DFT results

Crystal	Case	Theory	Remark	Result
SiGe (F-43m) with P replacing 3.7% of the Ge atoms (8.7×10²⁰ cm⁻³)	ordered alloy, periodic array of neutral dopants, at the undoped r2SCAN lattice, no spin-orbit coupling	TASK on r2SCAN geometries	the same calculation in HSE06 missed its lab check	calculated change in Eg on adding as many electrons to the undoped host in jellium -0.029 eV; optical effective mass m*_opt of the dopant-free host with as many extra electrons and a uniform neutralizing background 0.359 m_0; bare plasma energy of the jellium-doped host at the same electron density 1.82 eV
Ga-substituted ZnO (P63mc, Zn-site dopant fraction 2.78%, dopant concentration 1.2×10²¹ cm⁻³)	periodic array of neutral dopants, at the undoped r2SCAN lattice, no spin-orbit coupling	r2SCAN	the same calculation in HSE06 missed its lab check	calculated change in Eg on adding as many electrons to the undoped host in jellium -0.025 eV; upward shift of the absorption onset energy (pristine host, same electron density, uniform neutralising background) 1.335 eV; optical effective mass m*_opt of the dopant-free host with as many extra electrons and a uniform neutralizing background 0.469 m_0; bare plasma energy of the jellium-doped host at the same electron density 1.86 eV
InAs (F-43m) with Si replacing 1.56% of the As atoms (2.8×10²⁰ cm⁻³)	periodic array of neutral dopants, at the undoped r2SCAN+rVV10 lattice, no spin-orbit coupling	TASK on r2SCAN geometries	the same calculation in HSE06 missed its lab check	calculated energy gap change of the dopant-free host with an equal number of holes in a homogeneous neutralizing background 0.006 eV; blue shift of the absorption edge of the undoped host at the same hole concentration in jellium 0.251 eV; m*_opt (undoped host + jellium, same hole concentration) 0.452 m_0; bare plasma energy of the undoped host with the same number of holes in jellium 0.920 eV
SiGe (F-43m) with Ga on 0.926% of the Ge sites (2.2×10²⁰ cm⁻³)	ordered alloy, periodic array of neutral dopants, at the undoped r2SCAN lattice, no spin-orbit coupling	r2SCAN	the same calculation in HSE06 missed its lab check	calculated energy gap change of the dopant-free host with an equal number of holes in a homogeneous neutralizing background 0.005 eV; m*_opt (undoped host + jellium, same hole concentration) 0.288 m_0; bare plasma energy of the undoped host with the same number of holes in jellium 1.02 eV